At the optB88-vdW level, the (010) C1 Mo1 W1 surface in Pna21 (12.2 Å thick film) (remark: doubtful: it includes the strain energy of another functional's geometry) shows a surface energy of 3.23 J/m2.
According to optB88-vdW, the (110) C1 N1 Ti2 surface in P4/mmm (12.9 Å thick film) has a density of states within about 0.2 eV of the Fermi level of 0.325 states/eV per atom.